First-principles data

Formula	Symmetry	System	Functional	Remark	Result
diamond (C)	-	complex formed by a substitutional oxygen dopant and a substitutional oxygen dopant, charge -1, spin 1/2, about Cs symmetry, nucleus: C with 4 C at 1.53 to 1.55 Å, 2.35 Å from the atom with the most spin	HSE06	-	A_iso(¹³C) 29.6 MHz; b(¹³C) (where A∥ = a + 2b) 2.83 MHz; N↑ − N↓ in the atom's Voronoi cell 0.026 electrons; site-projected net spin of s character (PAW sphere) 0.004 electrons; net p-electron spin within the atom's projector augmented-wave sphere 0.013 electrons
a-HfO₂/a-InGaZnO₄ stack	-	O atom (bonded to 3 Hf at 1.97 to 2.26 Å; 5.7 Å into the amorphous HfO2 from the interface) in a stack	PBEsol ΔSCF on HSE06 geometries	atoms' shifts narrowly missed their lab check; one small model of the interface	O 1s XPS peak shift towards higher binding energy from the average position inside the amorphous HfO₂ -0.31 eV; initial-state component of the oxygen 1s chemical shift from the mean peak position inside the amorphous HfO₂ -0.20 eV; final-state (relaxation) component of the O 1s chemical shift referenced to the mean peak position inside the amorphous HfO₂ -0.11 eV
V_Si near the interface of HfO₂/SiO₂ on Si(001)	-	3.0 Å into the Si from interface 1, the upper (001) face of Si against SiO2, at a site bonded to 4 Si	HSE06	one site in one model	net magnetic moment (spin only) in charge state -1 1 μB; shortest Si-Si distance across the vacancy in charge state -1 2.67 Å; Hirshfeld spin population of the most spin-polarized atom, Si, charge state -1 0.45 μB
Bi atom dissolved interstitially in amorphous Ta₄₀W₃₅Si₂₅	-	relaxed from the largest voids, mean over sites	RPBE on r2SCAN geometries	not checked against measurements; a learned potential made the glass; the glass settled further at some sites	dissolution energy relative to bulk Bi 3.33 eV
SiH₂Cl₂* → SiHCl₂* + H* step on IrSi(011) with Si termination, axes b < a < c, and 8.9 Cl per nm² preadsorbed	-	1.57 nm² cell	rev-vdW-DF2	not checked against measurements; the layer rearranges into a higher form than its reference, and a lower one may exist; an adsorbed state may be short-lived	reaction energy E_rxn, non-interacting separate adsorbates -0.70 eV
4H-SiC	-	complex formed by a magnesium-for-silicon substitution and a scandium-for-silicon substitution, 4H polytype, charge -1, spin 1, on the hexagonal site of Si and the quasi-cubic site of Si, about C1 symmetry, nucleus: Si with 4 C at 1.85 to 1.89 Å, 3.44 Å from the atom with the most spin	HSE06	the ground state is unsure	N↑ − N↓ in the atom's Voronoi cell 0.003 electrons; site-projected net spin of s character (PAW sphere) -0.003 electrons; net p-electron spin within the atom's projector augmented-wave sphere -0.005 electrons; d-orbital spin population in the atom's PAW sphere 0.010 electrons
wurtzite ZnO	P63mc	N on O's site next to Na on Zn's site, charge -1, C3v symmetry, local vibrational mode: the highest of 2, 2-fold degenerate	RPBE at r2SCAN's lattice	its lab check passed, but had no case like this	harm. freq. 629 1/cm
cubic Dy₂O₃	-	bromine-for-oxygen substitution	HSE06	a lower state may be missing; a charge may not be stable; a further charge may be stable; this method missed its lab check	lowest stable defect charge state -1 e
MgZnO2 (Pmc21) with In on 3.12% of the Zn sites (6.6×10²⁰ cm⁻³)	-	ordered alloy, periodic array of neutral dopants, at the undoped r2SCAN lattice, no spin-orbit coupling	TASK on r2SCAN geometries	not checked against measurements	εF − εc for the undoped host with a jellium background at matched electron concentration 0.691 eV
PtSSe-GaS heterobilayer in AbbA BcA stacking with PtSSe uppermost, its Se atoms at the interface, Pt in the middle and S outermost	-	sites lettered from the bottom, anions in capitals, strained to a common lattice	optB86b-vdW	not checked against measurements	potential step ΔV (upper minus lower vacuum) -864.7 mV; rigid-layer shear mode frequency 15.1 1/cm; LB mode frequency (rigid-layer approximation) 26.9 1/cm
otherwise H-passivated Si(001)-(2×1) surface	-	band of the Ge-Si stretch of SiH3 bonded to Ge (mixed with the motion of the slab's own bonds; one mode per cell) at the reacting site after the step SiH3CH3(g) → SiH3* + CH3* (at the two atoms of one dimer (bare Si and bare Ge)), 2.4 nm² cell	PBEsol	the product may have lower forms	⟨d⟩ of the stretching bonds 2.375 Å
unmodified titanium (0001)	-	ordered monolayer of the amine C12H27N (R-NH2 → RNH2*, R = dodecyl), 5.39 molecules per nm², 2 per cell	BEEF-vdW on rev-vdW-DF2 geometries	this kind of calculation missed its lab check; r2SCAN+rVV10's magnetism here may be an artefact; such changes were mostly too negative; without spin, though the layer may be magnetic; its size may be too small, as electrons may leak into the layer	WF shift vs. uncoated substrate -2.67 eV
regular Si–Si bond with 2 extra Cl near the interface of Si(001) capped by SiO₂ (model 2)	-	1.9 Å into the Si from interface 1	TASK	one site in one model; one charge is only metastable; the defect moves or rebonds away from this site; its rebonding leaves an atom further out short of a bond; its depth differs with its charge; the same calculation in HSE06 missed its lab check	ε(+2/0) − E_VBM, Si -0.56 eV; ε(+1/0) − E_VBM, Si -0.54 eV
AlN	-	complex formed by a silicon-for-aluminum substitution and a nitrogen vacancy defect, charge -1, Cs symmetry	RPBE at r2SCAN's lattice	-	average Si–N bond length over 3 bonds to the defect Si 1.854 Å
hydroxylated anatase TiO₂(001) with 4.7×10¹⁴ cm⁻² terminal OH groups	-	reaction OH* + MeSO3H → O3SMe* + H2O (surface group's replacement), 1.28 nm² cell	HSE06-D3(BJ)//r2SCAN+rVV10	not checked against measurements; a higher saddle may lie on the way; the saddle covers only a later part of the step; the saddle covers only part of the step	reverse barrier from the adsorbed products 0.05 eV
amorphous In-Ga-Zn-O (In:Ga:Zn = 2:1:3)	-	O atom (bonded to 1 In, 1 Ga and 2 Zn; 3.05 Å from the defect) at an O vacancy holding one H (charge -1; as H on metal; the missing O was bonded to 2 In, 1 Ga and 1 Zn; nearest metals In at 2.0 Å, In at 2.2 Å, Zn at 2.5 Å, Ga at 3.0 Å and Zn at 3.1 Å)	LAK on r2SCAN geometries	such values missed their lab check; a learned potential made the glass; metals trap two of the electrons, and in HSE06 such forms are almost never as stable as charge +1	¹⁷O NMR quadrupolar coupling parameter C_Q 1.55 MHz
reaction CoO(iPr-amd)* → Co(iPr-amd)* + O* on Co(0001)	-	iPr-amd: N,N'-diisopropylacetamidinate	r2SCAN+rVV10//rev-vdW-DF2	the same calculation in rev-vdW-DF2 missed its lab check; the barrier may be far too high, as the path may not begin at the reactant's lowest pose	activation energy from the adsorbed reactant 0.79 eV
reaction Cu(P(CH3)3)Cp(g) + 7/20 H2O(g) → Cu(s) + 19/20 CpH(g) + P(CH3)3(g) + 1/10 CO2(g) + 3/20 CO(g)	-	-	rev-vdW-DF2	this method missed its lab check, putting depositions too far uphill	reaction energy (electronic) -0.05 eV; Gibbs free energy of reaction at 200 °C and 1 bar partial pressure of each gas -0.64 eV; Gibbs free energy of reaction at 300 °C and 1 bar partial pressure of each gas -0.74 eV; Gibbs free energy of reaction at 400 °C and 1 bar partial pressure of each gas -0.85 eV
a-In-Zn-O (cation ratio In:Zn = 5:1)	-	In atom (neighbours O at 2.13, 2.16, 2.21, 2.22, 2.25 and 2.29 Å; nearest metal Zn at 3.09 Å; 4.9 Å from the defect) at an O vacancy with one H 2.3 Å away (charge 0; as H on metal; the missing O was bonded to 3 In; the metals nearest to the vacant site are In at 1.9 Å, In at 2.1 Å, In at 2.2 Å, In at 2.9 Å and In at 3.3 Å)	HSE06 on r2SCAN geometries	a learned potential made the glass; it may ionize in a larger cell; this form is never the stable one in HSE06	spin-up minus spin-down s-electron count in the atomic PAW sphere 0.003 electrons; α minus β p-electron population in the atom's PAW sphere 0.002 electrons; d-orbital spin population in the atom's PAW sphere 0.001 electrons
V_As near the interface of coherently strained Al₀.₂₅Ga₀.₇₅As on GaAs(001)	-	6.4 Å into the GaAs from interface 1, at a site bonded to 4 Ga	HISS	one site in one model; the defect moves or rebonds away from this site; not converged with the cell's size; the same calculation in HSE06 missed its lab check	effective Hubbard correlation energy U of the defect at charge -1 0.34 eV; effective Hubbard correlation energy U of the defect at charge -2 -0.45 eV
the reaction (CH3)3CNH2* → CH3C(CH2)(CH3)NH2* + H* on Ru(0001) precovered with 1.9 (Cp) per nm²	-	1.59 nm² cell	harmonic transition-state theory on RPBE//rev-vdW-DF2	may be too fast, as any rise to the separated fragments isn't counted; the reactant is unbound in this method, so this means little	log10 k_fwd (s⁻¹) at 200 °C 3.1; log10 k_fwd (s⁻¹) at 300 °C 4.7; log10 k_fwd (s⁻¹) at 400 °C 5.8
a-In-Zn-O (cation ratio In:Zn = 1:2)	-	O atom (bonded to 1 In and 3 Zn; 3.84 Å from the defect) at interstitial H (charge -1; as a hydroxyl; nearest metals Zn at 2.4 Å, Zn at 2.4 Å, Zn at 2.4 Å, Zn at 2.4 Å and In at 2.5 Å)	LAK on r2SCAN geometries	such values missed their lab check; a learned potential made the glass; it may ionize in a larger cell; metals trap two of the electrons, and in HSE06 such forms are almost never as stable as charge +1	¹⁷O NMR quadrupolar coupling parameter C_Q -2.15 MHz
aqueous cleavage of the Ge-Ge bond of GeH2-Ge on an edge of a ten-atom cage cut from germanium and capped with H, as on a (100) face (a cluster model of germanium) by HF	-	3 further explicit waters, etchant at 1 mol/L, an alternative to the lowest path found, direct path with no adduct	LC-ωPBE-D3(BJ)/SMD//B3LYP-D4	this method missed its lab check; ωB97M-V's barriers for Ge and SiGe are far above those from measured etch rates	largest free energy barrier at 25 °C measured from the reactants or any preceding minimum 188.8 kJ/mol
antiparallel bilayer MgI₂ with eclipsed interfacial anions (AbC CbA stacking)	-	sites lettered from the bottom, anions in capitals	optB86b-vdW	not checked against measurements; sensitive to the choice of valence shells	relative energy ΔE (reference: AbC AcB stacking) 71.10 meV per unit cell; interlayer spacing d (between the facing atomic planes) 4.159 Å
Ru atom dissolved interstitially in amorphous Ta₅₀Si₂₀N₃₀	-	relaxed from the largest voids, mean over sites	r²SCAN	not checked against measurements; a learned potential made the glass	dissolution energy relative to bulk Ru -0.15 eV
reaction H2* + Cl* → HCl* + H* on Ru/Si-terminated CsCl-type RuSi(110) precovered with 8.2 Cl per nm²	-	0.97 nm² cell	RPBE//rev-vdW-DF2	not checked against measurements; the layer rearranges into a higher form than its reference, and a lower one may exist; the surface itself rearranges; the layer rearranges into a lower form than its reference; the layer has a lower arrangement that the search missed; the search may have missed a lower arrangement of the layer	reaction energy E_rxn, non-interacting separate adsorbates -0.54 eV
otherwise H-covered Ge(110)	-	band of the bend of GeH bonded to three Ge (4 modes per cell) beside the reacting site before the step B2H6(g) → BH3* + BH3(g) (at two bonded surface atoms (bare Ge and bare Ge)), 1.4 nm² cell	r2SCAN+rVV10	not checked against measurements	per-cell infrared absorption intensity for light polarized normal to the surface 2.1 km/mol
H-covered Si(001)-2×1	-	reaction GaCH3(g) + H* → GaH(CH3)* (insertion in a surface bond) at a surface Ge atom next to Ge, 2.36 nm² cell	HSE06-D3(BJ)//r2SCAN+rVV10 with a ωB97M-V cluster correction	not checked against measurements	transition-state energy above the adsorbed reactants 1.18 eV; TS energy relative to isolated reactants 0.69 eV; reverse activation energy 2.03 eV
clean m-HfO₂(1̄11)	-	surface Hf atom (bonded to 6 O, and to F of the adsorbate; 1.2 Å below the adsorbate-free surface's top heavy atom) beside intact adsorbed hexafluorobutadiene, coverage 0.76 per nm²	r2SCAN+rVV10	at best metastable, as a reacted form is lower	minimum Hf–O bond length 2.03 Å; largest bonded Hf–O distance 2.30 Å; Hf–F(ads) bond length 2.40 Å
InAs(110) surface without adsorbates	-	reaction NH3 → NH2* + H* (dissociative adsorption), 1.57 nm² cell	r2SCAN+rVV10	-	d_H-As (new bond, final state) 1.54 Å; d_N-In (new bond, final state) 2.05 Å
a-In-Ga-O (cation ratio In:Ga = 1:2)	-	Ga atom (bonded to 4 O at 1.79 to 1.89 Å), defect-free, quenched sample 7	r2SCAN with semicore states	such values missed their lab check; a learned potential made the glass	C_Q (e²qQ/h) of ⁷¹Ga -16.4 MHz
amorphous In-Ga-Zn-O (In:Ga:Zn = 4:1:1)	-	In atom (bonded to 5 O; 3.77 Å from the defect) at an O vacancy with one H 2.9 Å away (charge -1; as H on metal; the missing O was bonded to 3 In and 1 Zn; the metals nearest to the vacant site are In at 1.9 Å, In at 2.1 Å, Zn at 2.2 Å, In at 2.2 Å and In at 3.6 Å)	r²SCAN	such values missed their lab check, which had only other elements; a learned potential made the glass; it may ionize in a larger cell; metals trap two of the electrons, and in HSE06 such forms are almost never as stable as charge +1; the sign means little, as η is near 1	QCC C_Q for In-115 -186 MHz; electric field gradient asymmetry parameter 0.92